First-principles data

Task: estimate the r2SCAN+rVV10 result for Mn2VSe3 (space group #11).
Answer: elastic constant (C46) 12.2 GPa

Task: estimate the r²SCAN result for La5InS8 (space group #82).
Answer: elastic constant (C11) 119 GPa, elastic constant (C12) 34.8 GPa, elastic constant (C13) 39.8 GPa, elastic constant (C33) 131 GPa, elastic constant (C44) 27.5 GPa and elastic constant (C66) 17.7 GPa

Q: What does r2SCAN+U give for BaCo2V2O8 (space group I41/acd)?
A: The elastic constant (C11) is 154 GPa, the elastic constant (C12) is 81.1 GPa, the elastic constant (C13) is 64.3 GPa, the elastic constant (C33) is 150 GPa, the elastic constant (C44) is 53.3 GPa and the elastic constant (C66) is 50.6 GPa.

Q: What does r²SCAN give for MoMnAl2 (space group P4mm)?
A: The elastic constant (C11) is 289 GPa, the elastic constant (C12) is 80.1 GPa, the elastic constant (C13) is 121 GPa, the elastic constant (C33) is 230 GPa, the elastic constant (C44) is 179 GPa and the elastic constant (C66) is 131 GPa.

Task: estimate the r²SCAN result for TbFeGe2 (space group #11).
Answer: elastic constant (C46) -0.5 GPa

Task: estimate the r²SCAN result for tetragonal dimanganese boride (space group #140).
Answer: elastic constant (C11) 445 GPa, elastic constant (C12) 131 GPa, elastic constant (C13) 117 GPa, elastic constant (C33) 354 GPa, elastic constant (C44) 194 GPa and elastic constant (C66) 204 GPa

Task: estimate the r²SCAN result for Sr2Mg3Ir2 (space group C2/m).
Answer: elastic constant (C44) 45.3 GPa, elastic constant (C55) 20.9 GPa, elastic constant (C66) 30.7 GPa, elastic constant (C15) 1.1 GPa, elastic constant (C25) 8.9 GPa and elastic constant (C35) 6.6 GPa

Q: What does r2SCAN+U give for FeVO4·H2O (space group P-1)?
A: The elastic constant (C11) is 115 GPa, the elastic constant (C12) is 47.8 GPa, the elastic constant (C13) is 8.7 GPa, the elastic constant (C22) is 161 GPa, the elastic constant (C23) is 46.4 GPa and the elastic constant (C33) is 135 GPa.

Q: What does r²SCAN give for Al3Si2O7(OH)3 (space group P-1)?
A: The elastic constant (C44) is 90.1 GPa, the elastic constant (C55) is 94.0 GPa, the elastic constant (C66) is 94.2 GPa, the elastic constant (C14) is -11.8 GPa, the elastic constant (C15) is -37.1 GPa and the elastic constant (C16) is -20.8 GPa.

Q: What does r2SCAN+rVV10 give for Rb2Ca3Br8 (space group #12)?
A: The elastic constant (C11) is 21.9 GPa, the elastic constant (C12) is 9.4 GPa, the elastic constant (C13) is 12.5 GPa, the elastic constant (C22) is 23.0 GPa, the elastic constant (C23) is 13.6 GPa and the elastic constant (C33) is 27.5 GPa.

Task: estimate the r²SCAN result for La2MgPt3Ga4 (space group P-4m2).
Answer: elastic constant (C11) 145 GPa, elastic constant (C12) 80.3 GPa, elastic constant (C13) 94.0 GPa, elastic constant (C33) 149 GPa, elastic constant (C44) 46.9 GPa and elastic constant (C66) 19.9 GPa

Q: What does r2SCAN+U give for Mg3Mn5O4(BO3)4 (space group P1)?
A: The elastic constant (C11) is 182 GPa, the elastic constant (C12) is 75.8 GPa, the elastic constant (C13) is 74.1 GPa, the elastic constant (C22) is 313 GPa, the elastic constant (C23) is 97.9 GPa and the elastic constant (C33) is 274 GPa.

Q: What does r²SCAN give for Hf2Ta2C3 (space group #12)?
A: The elastic constant (C44) is 167 GPa, the elastic constant (C55) is 138 GPa, the elastic constant (C66) is 185 GPa, the elastic constant (C15) is 47.3 GPa, the elastic constant (C25) is -11.9 GPa and the elastic constant (C35) is 27.7 GPa.

Q: What does r2SCAN+rVV10 give for C10H18N2O2 (space group #2)?
A: The elastic constant (C11) is 17.2 GPa, the elastic constant (C12) is 6.1 GPa, the elastic constant (C13) is 9.1 GPa, the elastic constant (C22) is 21.0 GPa, the elastic constant (C23) is 9.3 GPa and the elastic constant (C33) is 24.3 GPa.

Task: estimate the r2SCAN+rVV10 result for Hg2AsCl2 (space group C2/m).
Answer: elastic constant (C46) -2.8 GPa

Task: estimate the r²SCAN result for YZrMn4Ge4 (space group #123).
Answer: elastic constant (C11) 145 GPa, elastic constant (C12) 66.2 GPa, elastic constant (C13) 59.8 GPa, elastic constant (C33) 172 GPa, elastic constant (C44) 46.9 GPa and elastic constant (C66) 61.0 GPa

Task: estimate the r2SCAN+rVV10 result for MgHgTe2 (space group #160).
Answer: elastic constant (C11) 63.6 GPa, elastic constant (C12) 32.9 GPa, elastic constant (C13) 27.5 GPa, elastic constant (C33) 62.4 GPa, elastic constant (C44) 11.2 GPa and elastic constant (C14) -5.4 GPa

Q: What does r²SCAN give for SrZr(PO4)2 (space group P-1)?
A: The elastic constant (C11) is 183 GPa, the elastic constant (C12) is 66.0 GPa, the elastic constant (C13) is 39.6 GPa, the elastic constant (C22) is 128 GPa, the elastic constant (C23) is 31.2 GPa and the elastic constant (C33) is 110 GPa.

Task: estimate the r2SCAN+rVV10 result for La8Sb3As3 (space group #5).
Answer: elastic constant (C44) 26.9 GPa, elastic constant (C55) 42.3 GPa, elastic constant (C66) 25.2 GPa, elastic constant (C15) -4.8 GPa, elastic constant (C25) -8.1 GPa and elastic constant (C35) -5.9 GPa

Q: What does r²SCAN give for IrPt3Ge4 (space group #6)?
A: The elastic constant (C44) is 83.9 GPa, the elastic constant (C55) is 90.4 GPa, the elastic constant (C66) is 66.7 GPa, the elastic constant (C15) is 2.4 GPa, the elastic constant (C25) is -0.7 GPa and the elastic constant (C35) is 0.0 GPa.

Q: What does r²SCAN give for Ti3VMo (space group #11)?
A: The elastic constant (C11) is 195 GPa, the elastic constant (C12) is 87.4 GPa, the elastic constant (C13) is 84.8 GPa, the elastic constant (C22) is 210 GPa, the elastic constant (C23) is 104 GPa and the elastic constant (C33) is 196 GPa.

Q: What does r²SCAN give for LaZr9O20 (space group P1)?
A: The elastic constant (C44) is 49.4 GPa, the elastic constant (C55) is 98.4 GPa, the elastic constant (C66) is 93.8 GPa, the elastic constant (C14) is 15.4 GPa, the elastic constant (C15) is 5.6 GPa and the elastic constant (C16) is 15.2 GPa.

Q: What does r²SCAN give for SrBi2TiO6 (space group R3) (remark: elastically unstable)?
A: The elastic constant (C11) is 143 GPa, the elastic constant (C12) is 138 GPa, the elastic constant (C13) is 37.8 GPa, the elastic constant (C33) is 78.4 GPa, the elastic constant (C44) is 22.1 GPa and the elastic constant (C14) is -6.3 GPa.

Q: What does r²SCAN give for Y7PtS5 (space group #63)?
A: The elastic constant (C11) is 152 GPa, the elastic constant (C12) is 74.5 GPa, the elastic constant (C13) is 48.2 GPa, the elastic constant (C22) is 136 GPa, the elastic constant (C23) is 58.6 GPa and the elastic constant (C33) is 155 GPa.

Task: estimate the r²SCAN result for Rb2CaP2O6 (space group #166).
Answer: elastic constant (C11) 138 GPa, elastic constant (C12) 44.2 GPa, elastic constant (C13) 43.7 GPa, elastic constant (C33) 105 GPa, elastic constant (C44) 31.8 GPa and elastic constant (C14) -10.8 GPa

Q: What does r2SCAN+U give for Y2NiCoO6 (space group #14)?
A: The elastic constant (C46) is -7.8 GPa.

Task: estimate the r2SCAN+rVV10 result for C12H10CoKN10 (space group #15).
Answer: elastic constant (C44) 15.2 GPa, elastic constant (C55) 10.2 GPa, elastic constant (C66) 6.4 GPa, elastic constant (C15) -5.4 GPa, elastic constant (C25) -0.1 GPa and elastic constant (C35) -5.9 GPa

Q: What does r²SCAN give for SrPt2Zn3 (space group #191)?
A: The elastic constant (C11) is 140 GPa, the elastic constant (C12) is 61.1 GPa, the elastic constant (C13) is 91.3 GPa, the elastic constant (C33) is 216 GPa and the elastic constant (C44) is 44.2 GPa.

Q: What does r²SCAN give for Cu4Al (space group #198)?
A: The elastic constant (C11) is 200 GPa, the elastic constant (C12) is 118 GPa and the elastic constant (C44) is 67.8 GPa.

Task: estimate the r²SCAN result for Rh2Pd2Pt3 (space group #12).
Answer: elastic constant (C44) 123 GPa, elastic constant (C55) 76.9 GPa, elastic constant (C66) 119 GPa, elastic constant (C15) -18.1 GPa, elastic constant (C25) -2.7 GPa and elastic constant (C35) 24.0 GPa

Task: estimate the r²SCAN result for HfFePt2 (space group #123).
Answer: elastic constant (C11) 280 GPa, elastic constant (C12) 169 GPa, elastic constant (C13) 151 GPa, elastic constant (C33) 349 GPa, elastic constant (C44) 107 GPa and elastic constant (C66) 155 GPa

Task: estimate the r²SCAN result for CaMg11Zn (space group #12).
Answer: elastic constant (C46) 0.0 GPa